Computed values

LiInP2O7 in P21, Mg substituting for Li, 1 in 6; HSE06; lattice constant a 4.960 Å; lattice constant b 7.078 Å; lattice constant c 8.641 Å; mean distance from the doped site to its 4 nearest neighbours 2.025 Å; change in volume per atom 1.891 %
Ti8C5 in R-3m, Pt substituting for Ti (3-fold site), 1 in 16; r2SCAN; lattice constant a 6.103 Å; lattice constant c 14.77 Å; mean distance from the doped site to its 3 nearest neighbours 2.215 Å; change in volume per atom -1.169 %
Ruddlesden-Popper Ba2ZrO4, Bi_{Ba}, 1 out of 10; PBEsol; lattice constant a 4.180 Å; lattice constant c 13.31 Å; change in volume per atom 0.265 %
CrSnO2 in P6_3/mmc, Al_{Cr}, 1 out of 8; r2SCAN; lattice constant a 3.046 Å; lattice constant c 13.09 Å; mean distance from the doped site to its 6 nearest neighbours 1.957 Å; change in volume per atom -0.840 %
Pb5CdSe3Te3 in P1; r2SCAN; lattice constant a 4.430 Å; lattice constant b 7.712 Å; lattice constant c 11.74 Å
MgCd3SSe3 in Cm; HSE06; lattice constant a 15.73 Å; lattice constant b 4.276 Å; lattice constant c 7.382 Å; density 4.774 g/cm³; mean distance to the nearest neighbour 2.570 Å; β of the conventional cell 117.9 °
Ra2CdBi2 in Ibam; r2SCAN; lattice constant a 7.672 Å; lattice constant b 15.03 Å; lattice constant c 7.449 Å
hexagonal BiPO4 in P3121, As substituting for P, 1 in 6; r2SCAN; lattice constant a 7.031 Å; lattice constant c 6.519 Å; mean distance from the doped site to its 4 nearest neighbours 1.685 Å; change in volume per atom 1.700 %
C11b Ti2Pd, Hf_{Ti}, 1 out of 18; r2SCAN; lattice constant a 3.112 Å; lattice constant c 9.992 Å; mean distance from the doped site to its 14 nearest neighbours 2.974 Å; change in volume per atom 1.248 %
SnFBr in P2_1/m; r²SCAN+rVV10; lattice constant a 6.190 Å; lattice constant b 4.343 Å; lattice constant c 6.359 Å; density 4.768 g/cm³; mean distance to the nearest neighbour 2.372 Å; β of the conventional cell 117.5 °
MgAl2GeN4 in I-42m; r2SCAN; lattice constant a 4.501 Å; lattice constant c 8.716 Å
disodium acetylide in Immm, Li_{Na}, 1 out of 16; r2SCAN; lattice constant a 4.105 Å; lattice constant b 5.358 Å; lattice constant c 6.277 Å; mean distance from the doped site to its 6 nearest neighbours 2.553 Å; change in volume per atom -1.886 %